We ran r2SCAN on Ar trapped at a vacancy of Ti in TiAl3 (space group I4/mmm) (Ar next to 12 Al) and found that its Bader charge of Ar is -0.39 e and its Bader volume of Ar is 17.5 Å³.

When one Ar atom in HfAl$_{2}$O$_{5}$ in the amorphous state (transition state with closest guest–host pair Ar···O at 2.43 Å, in one cell's bottleneck centred 1.09 Å from the nearest atom of the glass without the guest) is calculated with r2SCAN+rVV10 (remark: a learned potential made the glass; bonds of the glass change; one of the path's saddles is unconfirmed, so the barrier may be too low), the Bader charge of Ar is -0.08 e, the largest displacement of an atom of the glass is 1.69 Å, the strain energy of the glass is 3.49 eV and the strain energy that stays once the gas is removed is 0.46 eV.